DFT results

## WMo2(001) slab (Fmmm, no. 69), 6.7 Å thick film
WC results
N(E) within ~0.2 eV of E_F: 0.969 states/eV per atom

## NiCoB2(001) slab (P2_1/m, no. 11), 10.7 Å thick film
r2SCAN results
N(E) within ~0.2 eV of E_F: 0.477 states/eV per atom

## WTiO4 (I-4m2), (100) surface, 7.7 Å film
PBEsol results
remark: doubtful
N(E) within ~0.2 eV of E_F: 0.129 states/eV per atom

## CrGeTe2 (Pnnm)
PBE results
N(E) within ~0.2 eV of E_F: 0.274 states/eV per atom
electron spin polarization in an energy window around E_F: 93.88 %
largest atomic spin magnetic moment: 3.662 μ_B

## delta-Al3Ni2(0001) slab, 14.7 Å thick film
r2SCAN results
N(E) within ~0.2 eV of E_F: 0.239 states/eV per atom

## NiAl (R-3m, no. 166)
PBEsol results
N(E) within ~0.2 eV of E_F: 0.397 states/eV per atom
avg. Fermi velocity v_F: 6.344 10⁵ m/s

## RbHg2 (Imma, no. 74)
PBEsol results
N(E) within ~0.2 eV of E_F: 0.557 states/eV per atom

## NaAlSi (P4/nmm, no. 129)
r2SCAN results
N(E) within ~0.2 eV of E_F: 0.094 states/eV per atom

## 1T-TiSe2, nanosheet, 1-layer
r2SCAN+rVV10 results
N(E) within ~0.2 eV of E_F: 0.250 states/eV per atom

## rock-salt VC
r2SCAN+rVV10 results
N(E) within ~0.2 eV of E_F: 0.541 states/eV per atom
avg. Fermi velocity v_F: 4.886 10⁵ m/s

## MnFeP2(010) slab (Pmn2_1, no. 31), 10.4 Å thick film
PBEsol results
N(E) within ~0.2 eV of E_F: 0.813 states/eV per atom
electron spin polarization in an energy window around E_F: -25.48 %
largest atomic spin magnetic moment: 1.802 μ_B

## Nb3Te4 (P63/m), (0001) surface, 5.5 Å film
optB88-vdW results
N(E) within ~0.2 eV of E_F: 0.620 states/eV per atom

## LiTa2S4 (P-3m1), sheet, 2 layers
LDA (VWN) results
N(E) within ~0.2 eV of E_F: 0.380 states/eV per atom

## CoCrSi2 (P2_1, no. 4)
r2SCAN results
N(E) within ~0.2 eV of E_F: 0.476 states/eV per atom
electron spin polarization in an energy window around E_F: -32.77 %
largest atomic spin magnetic moment: 0.844 μ_B

## Zr4TaC5(110) slab (I4/mmm, no. 139), 9.2 Å thick film
PBE results
N(E) within ~0.2 eV of E_F: 0.199 states/eV per atom

## fcc Cu(111) slab, 22.7 Å thick film
PBE+D3 results
N(E) within ~0.2 eV of E_F: 0.304 states/eV per atom

## L10 CoPt(110) slab (P4/mmm, no. 123), 7.5 Å thick film
PBEsol results
N(E) within ~0.2 eV of E_F: 1.490 states/eV per atom
electron spin polarization in an energy window around E_F: -62.05 %
largest atomic spin magnetic moment: 1.981 μ_B

## L21 NbRu2Al
r2SCAN results
N(E) within ~0.2 eV of E_F: 0.047 states/eV per atom

## 6R-TaS2, nanosheet, number of layers: 3
PBE results
N(E) within ~0.2 eV of E_F: 0.615 states/eV per atom

## MnFeNi2 (I-4m2, no. 119)
PBE results
N(E) within ~0.2 eV of E_F: 0.757 states/eV per atom
avg. Fermi velocity v_F: 2.941 10⁵ m/s
electron spin polarization in an energy window around E_F: -32.58 %
largest atomic spin magnetic moment: 3.262 μ_B

## Ti2CN (P-3m1), (10-10) surface, 10.4 Å film
PBE results
N(E) within ~0.2 eV of E_F: 0.578 states/eV per atom

## SiTiN2(11-20) slab (R-3m, no. 166), 4.2 Å thick film
PBE results
N(E) within ~0.2 eV of E_F: 0.527 states/eV per atom

## WCoAl(0001) slab (P3_112, no. 151), 10.7 Å thick film
PBEsol results
N(E) within ~0.2 eV of E_F: 0.654 states/eV per atom

## NiCoO2(11-20) slab (R-3m, no. 166), 8.3 Å thick film
PBE results
N(E) within ~0.2 eV of E_F: 0.657 states/eV per atom